DFT results

Q: What does crystal optics for second-harmonic generation (r²SCAN's bands, shifted to HSE06's gap) give for TlPb(CO3)F (space group P-6m2) (wavelength: 1064)?
A: The optical birefringence at 1064 nm is 0.115 and the shortest phase-matching SHG output wavelength is 396 nm.

Task: estimate the crystal optics for second-harmonic generation (r²SCAN+rVV10's bands, shifted to HSE06's gap) result for BeCO3·H2O (space group P1) (wavelength: 1064).
Answer: optical birefringence at 1064 nm 0.153 and shortest phase-matching SHG output wavelength 169 nm